Computed values

1. antipolar orthorhombic (Pbca) ZrO2 doped with 6.25 cat.% Ge, +1% biaxial strain relative to the polar phase's (111) plane, lowest-energy orientation for this phase, one Zr30Ge2O64 SQS cell: HSE06 on r²SCAN+rVV10 geometries (remark: not checked against measurements) ΔE_HOMO relative to the polar Pca2_1 film, aligned at the anions 0.07 eV, conduction band minimum relative to that of the polar Pca21 film (aligned at the anions) -0.55 eV
2. yttrium-doped ZrO2 in the polar Pca2_1 phase, Y on 6.25% of cation sites with compensating V_O on 1.56% of O sites, (111) film, +2% biaxial strain, Zr30Y2O63 SQS cell, single domain, axis 1 = long axis, axis 3 ∥ P (fluorite reference): GGA-PBEsol (remark: not checked against measurements) elastic stiffness constant C11 280 GPa, elastic stiffness constant C22 348 GPa, elastic stiffness constant C33 349 GPa, elastic stiffness constant C23 111 GPa, elastic stiffness constant C13 82 GPa, elastic stiffness constant C12 104 GPa
3. pristine TiN(100), F atom (bonded to Ti of the surface) of reacted hexafluoroacetylacetone (enol) (split into C5H2F5O2 (on Ti) and F (on Ti)), at a coverage of 0.86/nm²: r²SCAN on r²SCAN+rVV10 geometries (remark: other products may be lower) initial-state Bader charge of F (no core hole) -0.70 e, net Bader charge of the core-ionized fluorine atom, core-hole charge included -0.01 e, extra electrons in the adsorbate's Bader volumes with the core hole relative to the ground state (overestimate of charge transfer) 0.38
4. Al(CH3)2Br adsorbate on Mo(111): r²SCAN+rVV10//rev-vdW-DF2 (remark: the same calculation in rev-vdW-DF2 missed its lab check on binding energies) G_ads (harmonic), 10 Pa, 200 °C -2.44 eV, G_ads (harmonic), 10 Pa, 300 °C -2.14 eV, G_ads (harmonic), 10 Pa, 400 °C -1.85 eV
5. a-SiO2 with a surface OH coverage of 4.1 per nm², reaction O-H* + SiH2(NEt2)2 → O-SiH2(NEt2)* + HNEt2 (SiH2(NEt2)2 = bis(diethylamino)silane) at a full inhibitor layer of (dimethylamino)trimethylsilane (bound by SiMe3(NMe2) + H* → SiC3H9* + C2H7N; 2.8 per nm²), less one molecule per cell,, lateral cell area: 1.45 nm²: r²SCAN+rVV10 (remark: not checked against measurements; one patch of a glass that a learned potential made; the slab has a lower form) saddle-point energy relative to the isolated reactants -0.17 eV, ΔE‡ (from the adsorbed state) 0.55 eV, shift of the transition-state energy by the inhibitor, inhibited less uninhibited surface, each at its best site 0.71 eV, final-state energy with products adsorbed, relative to reactants at infinite separation -1.06 eV, reaction energy from the separated reactants to the separated products -0.65 eV
6. atomic Si adsorbed on Si-terminated CoSi2(111) precovered with 16.1 Si per nm², 1.12 nm² cell: rev-vdW-DF2 (remark: this method missed its lab check on clean surfaces) formation energy ΔE_f with respect to gaseous SiH4 and H2 0.26 eV, coverage-induced change in adsorption energy from the clean surface (positive if weaker) 0.53 eV
7. eta-Nb3Ni2Si, r²SCAN geometry: GGA-PBEsol average Fermi velocity 1.49 ×10⁵ m/s
8. D03 Cu3Al: HSE (remark: not checked against measurements; the lattice has imaginary phonons at 295 K in one or more functionals) ρ₀λ product (constant mean free path approximation) 7.11 ×10⁻¹⁶ Ω m²
9. amorphous 1:2:1 indium-gallium-zinc oxide, O atom (bonded to 1 In and 2 Ga; 2.64 Å from the defect) at interstitial H (charge +1; as a hydroxyl; nearest metals Ga at 2.4 Å, Ga at 2.4 Å, Zn at 2.4 Å, Ga at 2.7 Å and Zn at 2.8 Å): LAK on r²SCAN geometries (remark: such values missed their lab check; a learned potential made the glass; the sign means little, as η is near 1) ¹⁷O quadrupolar coupling constant C_Q -4.87 MHz
10. amorphous InGaZnO4 (cooled at 3 K/ps), Zn atom (bonded to 5 O at 1.99 to 2.20 Å), defect-free, quenched sample 1: r²SCAN (remark: such values missed their lab check; a learned potential made the glass) C_Q(⁶⁷Zn) -12.2 MHz, asymmetry parameter η of the electric field gradient tensor 0.45
11. amorphous Ga-Zn oxide (Ga:Zn = 2:1), Ga atom (neighbours O at 1.80, 1.82 and 1.86 Å; nearest metal Zn at 2.97 Å; 1.78 Å from the defect) at an O vacancy (charge +1; the missing O was bonded to 2 Ga and 1 Zn; nearest metals Ga at 1.7 Å, Ga at 1.8 Å, Zn at 2.2 Å, Zn at 3.0 Å and Ga at 3.0 Å): r²SCAN (remark: not checked against measurements; a learned potential made the glass; this method's Ga and In couplings were 30 to 70% too small in two measured radicals; the isotropic part lacks core polarization; this form is never the stable one in HSE06) a_iso for ⁶⁹Ga 414 MHz, smallest-magnitude ⁶⁹Ga A-tensor principal value 387 MHz, principal value of A(⁶⁹Ga) with the second-largest magnitude 392 MHz, ⁶⁹Ga hyperfine coupling A_zz (largest-magnitude principal value) 464 MHz
12. monoclinic P21/c Hf0.5Zr0.5O2 doped with 6.25% Ce on the cation sites, +2% biaxial strain relative to the polar phase's (111) plane, lowest-energy orientation for this phase, one Hf15Zr15Ce2O64 SQS cell: HSE06 on r²SCAN+rVV10 geometries (remark: not checked against measurements) ΔE_HOMO relative to the polar Pca2_1 film, aligned at the anions -0.16 eV, conduction band minimum relative to that of the polar Pca21 film (aligned at the anions) 0.16 eV
13. slab of GaN with SiO2-covered polar faces, O atom (bonded to 1 Si at 1.58 Å and 1 Ga at 1.81 Å with an angle of 133°; 2.9 Å from the defect's centre; 3.2 Å into the amorphous SiO2 from the interface at the N face (000-1) of GaN) at interstitial H (charge -1; 4.0 Å into the amorphous SiO2 from the interface at the N face (000-1) of GaN) in a stack: PBEsol ΔSCF on HSE06 geometries (remark: atoms' shifts narrowly missed their lab check; one small model of the interface; atoms move off their sites; not converged with the cell's size) O 1s core-level shift with respect to the mean binding energy in the interior of a-SiO2 without the defect -2.05 eV, O 1s core-level shift in the initial-state approximation, relative to the average for atoms inside the amorphous SiO2 in the absence of the defect -1.42 eV
14. chlorinated monoclinic HfO2(-111), with 9.2 Cl per nm², reaction Hf(Me2amd)2* + 2 Cl* → Hf vacancy + HfCl2(Me2amd)2(g) (Me2amd = N,N'-dimethylacetamidinate) at a top Hf atom (originally bonded to 4 O and 3 Cl), 1.31 nm² cell: rev-vdW-DF2//r²SCAN+rVV10 (remark: not checked against measurements; includes the strain of a crowded layer; may include a rearrangement of the surface) E_des of the etch product 1.66 eV
15. clean (0001) surface of Ru, reaction Me* → CH2* + H* (ligand's decomposition on a metal; following CH4 → Me* + H), 1.01 nm² slab cell: transition-state theory on r²SCAN+rVV10 log k (base 10, s⁻¹), 100 °C 8.5, log k (base 10, s⁻¹), 200 °C 9.4, log k (base 10, s⁻¹), 300 °C 10.0, log k (base 10, s⁻¹), 400 °C 10.4
16. amorphous In-Zn oxide (In:Zn = 1:2), O atom (bonded to 3 In; to 3 In and 1 Zn without the defect; 3.13 Å from the defect) at interstitial H (charge +1; as a hydroxyl; nearest metals Zn at 2.4 Å, Zn at 2.6 Å, Zn at 2.6 Å, In at 2.7 Å and Zn at 2.8 Å): r²SCAN (remark: such values missed their lab check; a learned potential made the glass) ¹⁷O quadrupolar coupling constant C_Q 3.67 MHz, asymmetry parameter η of the electric field gradient tensor 0.36
17. polar o-phase of Hf0.5Zr0.5O2 (Pca2₁), -2% biaxial strain relative to the polar phase's (111) plane, lowest-energy orientation for this phase, one Hf16Zr16O64 SQS cell: GGA-PBEsol (remark: not checked against measurements) total energy difference with respect to the Pca2_1 ferroelectric film -0.4 meV per formula unit
18. rutile TiO2 (No. 136), titanium-site niobium: DD-RSH-CAM shortest Nb–O bond length, q = +1 1.95 Å, Nb off-site displacement, q = +1 0.01 Å, shortest Nb–O bond length, q = 0 1.90 Å, Nb off-site displacement, q = 0 0.04 Å
19. hexagonal WC (No. 187), free-standing [2-1-10] nanowire (d = 1.54 nm), 52-atom W26C26 repeat unit: RPBE on rescaled r²SCAN geometries (remark: functionals differ widely on its moments; its moments gain little, and may vanish with more k-points) largest local magnetic moment on any atom 0.08 Bohr magnetons, minimum local magnetic moment (negative if antiparallel to the largest) -0.06 Bohr magnetons, sum of local magnetic moments per 52-atom cell 0.14 Bohr magnetons
20. single gas-phase pair of neutral H and Xe atoms, pair energy minus the sum of the isolated-atom energies, lowest state found: scalar-relativistic r²SCAN (remark: not checked against measurements) interaction potential at an internuclear distance of 2 Å 0.474 eV, interaction potential at an internuclear distance of 2.2 Å 0.225 eV, interaction potential at an internuclear distance of 2.4 Å 0.099 eV, interaction potential at an internuclear distance of 2.6 Å 0.037 eV, interaction potential at an internuclear distance of 2.8 Å 0.007 eV
21. gaseous GeH2I⁻, singlet, anion of: iodogermyl radical: ωB97X-D3(BJ) Hirshfeld atomic charge of Ge -0.25 e, Hirshfeld partial charge on each hydrogen atom -0.15 e, Hirshfeld atomic charge of I -0.45 e
22. aqueous reaction of [BF3-F]⁻ with OH⁻ that breaks the B–F bond, extra explicit H2O: 3, etchant: 1 mol/L, pathway: direct, no adduct: r²SCAN-D4/SMD//B3LYP-D4 (remark: this method missed its lab check; the change with temperature is unreliable; continuum solvation is poor at so high a charge) log10 of the reaction rate per bond in 1/s from the Eyring equation at 80 °C with 1 M etchant -15.5
23. gas-phase reaction Al(CH3CH2CH2CH2)(CH3)2 → Al(C2H5)(CH3)2 + C2H4: ωB97M-V//PBE0-D3(BJ) (remark: not checked against measurements) heat of reaction, ΔH, at 298 K 106.3 kJ mol⁻¹
24. amorphous 4:1:1 indium-gallium-zinc oxide, O atom (bonded to 3 In and 1 Zn; 3.55 Å from the defect) at interstitial H (charge -1; as a hydroxyl; nearest metals In at 2.6 Å, In at 2.6 Å, Zn at 2.7 Å, In at 2.8 Å and In at 2.8 Å): r²SCAN (remark: such values missed their lab check; a learned potential made the glass; metals trap two of the electrons, and in HSE06 such forms are almost never as stable as charge +1) ¹⁷O quadrupolar coupling constant C_Q -2.93 MHz, asymmetry parameter η of the electric field gradient tensor 0.79